Computed values

crystal	symmetry	functional	directionally averaged resistivity–mean free path product [10⁻¹⁶ Ω m²]	basal-plane ρλ [10⁻¹⁶ Ω m²]	c-axis resistivity scaling figure of merit (ρ0λ) [10⁻¹⁶ Ω m²]	ν (Hill average)	polycrystalline longitudinal sound velocity [km/s]	transverse acoustic velocity vT in polycrystalline form [km/s]
Ti2MoAu	P4/mmm	DFT-PBEsol	10.38	10.04	11.12	0.375	4.838	2.165
Cu2 S1 Te1	#115	DFT-PBEsol	13.13	10.73	23.73	0.411	4.153	1.615
Cu1 Ga1 La1 Pt1	#160	DFT-PBEsol	13.05	10.48	25.57	0.354	3.630	1.725
Cu1 In2 Pd1	#123	DFT-PBEsol	11.35	11.66	10.79	0.396	3.880	1.609
Ag2 Rh1 Zr1	#139	DFT-PBEsol	18.51	14.54	40.78	0.338	4.842	2.393
Al1 Hf2 Nb1	#123	DFT-PBEsol	9.560	11.37	7.252	0.332	4.306	2.162
Al1 W2	#164	DFT-PBEsol	9.065	8.261	11.26	0.320	5.141	2.644
TiAgZnCd	P4mm	DFT-PBEsol	10.86	8.971	18.72	0.326	4.454	2.262
SrPdAuAg	I-4m2	DFT-PBEsol	17.17	17.54	16.49	0.374	3.277	1.471
Hf1 Pd1 Zn1 Zr1	#99	DFT-PBEsol	11.77	12.54	10.49	0.379	4.198	1.856
LuNiCuZn	R3m	DFT-PBEsol	9.212	7.547	16.48	0.314	3.935	2.048
Al1 Sn2 Y1	#139	DFT-PBEsol	13.98	13.14	16.02	0.280	4.236	2.343